NaGa2N5 in Cmc21 by r2SCAN meta-GGA => magnetic moment 0.00 μB per atom
BiY2CsO6 in R-3 by r2SCAN meta-GGA => magnetic moment 0.00 μB per atom
W4Ta2Er4TlRbO24 in P2 by PBE0 (remark: 4f moments left out) => magnetic moment 0.00 μB per atom
In7Pd9Se4 in R-3m by r2SCAN+rVV10 => magnetic moment 0.00 μB per atom
α-BeSO4 by r2SCAN+rVV10 => magnetic moment 0.00 μB per atom
Lu3Se4 in R-3m by r2SCAN+rVV10 => magnetic moment 0.00 μB per atom
NbBaO2N in P31 by r2SCANh => magnetic moment 0.00 μB per atom
Al2BeHo2B7 in Amm2 by r2SCAN meta-GGA (remark: 4f moments left out) => magnetic moment 0.00 μB per atom
Hg2GeSe4 in I-4 by r2SCAN+rVV10 => magnetic moment 0.00 μB per atom
Ta3CaON5 in P31 by HSE06 hybrid DFT => magnetic moment 0.00 μB per atom
SeO2 in P41212 by r2SCAN+rVV10 => magnetic moment 0.00 μB per atom
Al5Ga2 in P-3m1 by r2SCAN meta-GGA => magnetic moment 0.00 μB per atom
Pt2PbTe3 in P-3m1 by r2SCAN+rVV10 => magnetic moment 0.00 μB per atom
Al3Rh in Cmcm by r2SCAN meta-GGA => magnetic moment 0.00 μB per atom
ordered Cs0.5K0.5I in P4/nmm by r2SCAN+rVV10 => magnetic moment 0.00 μB per atom
Co2Gd in Fd-3m by r2SCAN meta-GGA => magnetic moment 1.70 μB per atom; vs lab value: saturation moment per atom 1.6 μB (MgCu2 type)
Nb4Sr5O15 in P321 by r2SCAN meta-GGA => magnetic moment 0.00 μB per atom
MgGe3Te4 in Cm by r2SCAN+rVV10 => magnetic moment 0.00 μB per atom
PaNa3O4 in P2/c by r2SCAN+rVV10 => magnetic moment 0.00 μB per atom
Sc5Pt2Au3PbSn2Bi2 in Imm2 by HSE06 hybrid DFT => magnetic moment 0.00 μB per atom
Sc4S3 in Cmmm by r2SCAN meta-GGA => magnetic moment 0.00 μB per atom
Al2Zn2Y3Ge4As in R3m by r2SCAN meta-GGA => magnetic moment 0.00 μB per atom
LiAl4O8H3 in Pm by r2SCAN meta-GGA => magnetic moment 0.00 μB per atom
Sc3O4F in Cmcm by r2SCAN meta-GGA => magnetic moment 0.00 μB per atom